We ran DFT-r2SCAN on Bi at the Σ5 (001) twist grain boundary in bcc Mo (one solute atom per 0.99 nm²) (remark: this method missed its lab check) and found that its E_seg at the most favorable segregation site, relative to a substitutional site in bulk Mo (negative if bound) is -1.29 eV.

When V at the Mo/TiN coincidence phase boundary, (110) plane of Mo against the Ti-terminated (111) plane of TiN (one solute per 0.98 nm² of interface, lattice-matched at 14:13 surface cells with a 0.8° twist, mismatch strain of 0.2% and -2.7% taken up by TiN) is calculated with RPBE (remark: not checked against measurements; an idealized interface, with no sites tried inside the TiN), the E_seg at the most favorable segregation site, relative to a substitutional site in bulk Mo (negative if bound) is 0.06 eV.